| formula | space group | theory | result |
|---|---|---|---|
| RhAsTe | No. 198 | r2SCAN+rVV10 | net magnetic moment μ 0.00 μB per atom |
| BaAuF | Pnma | r2SCAN | ρ_calc 8.20 g/cm3; decomposition energy ΔEd (compound minus competing phases) 114 meV/atom; cohesive energy per atom 4.50 eV atom⁻¹ |